DFT results

Task: estimate the HSE06 result for near-interfacial O_i defect in an a-HfO$_{2}$/a-In$_{2}$O$_{3}$ stack (interface 2, depth 0.3 Å into a-HfO$_{2}$, CN(Hf) = 1 and CN(O) = 2 for charge +2, CN(Hf) = 3 for charge -2) (remark: one site in one model; a metastable level; includes a wider rearrangement of the stack; not converged with the cell's size; its depth differs with its charge; this method missed its lab check).
Answer: transition level above valence band of amorphous In2O3 (-1/-2) 1.45 eV, transition level below conduction band of amorphous In2O3 (-1/-2) 0.59 eV, transition level above valence band of amorphous HfO2 (-1/-2) 1.45 eV and transition level below conduction band of amorphous HfO2 (-1/-2) 4.10 eV